Calculated properties

Rh₃SnB (P4/mbm, no. 127); r2SCAN; r2SCAN full-QHA average linear CTE at 300 K 10.0 10⁻⁶/K; proportion of the positive part of the thermal expansion coefficient α at 300 K cancelled by phonons with Grüneisen parameter γ < 0, from the r2SCAN functional 0.00 %